## Au1 Ca1 Cu1 Ge2 (space group I-4m2), neutral Cu vacancy, 25-atom simulation cell, with respect to the elemental phases
AM05 results
remark: doubtful: it includes the strain energy of another functional's geometry
energy of formation: 0.7 eV

## Mg6 Sr2 Zn3 (space group P31m), neutral Sr vacancy, 33-atom simulation cell, with respect to the elemental phases
PET-MAD-S 1.6 (machine-learned potential) results
energy of formation: 2.7 eV